Simulation summary

| Formula | Symmetry | Theory | Remark | Near-Fermi-level density of states (DOS, window half-width ≈ 0.4 eV) [states/eV per atom] |
|---|---|---|---|---|
| Ti2NbMo3N6 | R3 | MS-PBEl | - | 0.339 |
| Sr-Ag-Al-Ga compound Sr₂Ag₆AlGa₃ | P6̄m2, no. 187 | LDA | doubtful | 0.440 |